Computed values

Calculations on the (S_C–N_C) defect complex in diamond (C) (charge +2, spin 1/2, about C3v symmetry, nucleus: C with 1 N at 1.49 Å and 3 C at 1.52 to 1.56 Å, 1.49 Å from the atom with the most spin, mean of 3 alike) with PBEsol on HSE06 geometries yield an isotropic ¹³C hyperfine coupling a of -2.24 MHz, an axial ¹³C hyperfine coupling b (A∥ = a + 2b) of 1.19 MHz and a net spin on the atom (in its Voronoi cell) of -0.001 electrons.